Calculated properties

r2SCAN+rVV10 with HSE06 band edges gives the $\mathrm{O_{Sb}}$ defect in Ba1 Ca1 Mg1 P1 Sb1 [No. 36] (in the growth that favours it most) a formation energy (E$_{F}$ = E$_{g}$/2) of 2.26 eV.
HSE06 predicts that migration of the $\mathrm{La_{Ti}}$–$\mathrm{V_{Ti}}$ pair in anatase TiO$_{2}$ (q=-5) (remark: this method missed its lab check) has an E$_{mig}$ for diffusion along [1 0 0] of 2.30 eV.
r2SCAN gives the (001) surface of Nb2Al [P42/mnm] (ending in half a plane of Nb over Nb6Al5) a directionally averaged tensile surface stress of 2.4 N/m.
HSE06 gives the $\mathrm{Li_{Zn}}$ defect in Hg1 Te4 Zn3 [No. 31] (site 4b at 0.25 0.34 0.49) an acceptor ionization energy (0/-1) of 0.05 eV and a (0/-1) CTL below the CBM of 1.59 eV.